Calculated properties

Calculations on LaH2 (111) on a Ta5Si3 (110) substrate with r²SCAN+rVV10 yield a work of separation of 2.41 J/m², a shortest distance across of 1.92 Å and a contact potential of -1.44 eV.
With r²SCAN with HSE06 band edges, we obtain for the TiSi/InGaP2 (110) contact (remark: this method failed a lab check: a barrier's change between two contacts on one III–V crystal; this method failed a lab check: a barrier's change between two nitrides or other such compounds on Si or Ge) an electron barrier of 0.89 eV and a hole barrier of 0.84 eV.
Calculations on CuAl2 (110) on a Si2CN4 (100) substrate with r²SCAN+rVV10 yield a shortest distance across of 1.85 Å and an interface dipole of -0.23 eV.
With r²SCAN+rVV10, we obtain for Zr (0001) on an AuBr (001) substrate (remark: this method failed a lab check: work of separation) a work of separation of 3.70 J/m².
With r²SCAN+rVV10 with HSE06 band edges, we obtain for P4/mmm MnAl(001) on Cm ScAl3N4(010) [wurtzite (11-20)] (remark: this method failed a lab check: a barrier's change between two metals on one substrate) an electron barrier of 2.10 eV and a hole barrier of 2.94 eV.
With a dielectric-dependent hybrid with spin–orbit coupling, we obtain for LaScO3/PbZr0.75Hf0.25O3 on PrScO3(001) (remark: this method failed a lab check: barrier for electrons) an electron barrier from the first layer into the second of -2.611 eV.
With HSE06 with spin–orbit coupling, we obtain for Al0.3125Ga0.6875Sb/InAs0.9375P0.0625 on GaSb(001) an electron barrier from the first layer into the second of -1.162 eV, a hole barrier from the first layer into the second of 0.482 eV, a calculated first layer's gap of 0.984 eV and a calculated second layer's gap of 0.303 eV.
With r²SCAN+rVV10, we obtain for YP (100) on an YScO3 (001) substrate (remark: this method failed a lab check: work of separation) a work of separation of 1.24 J/m².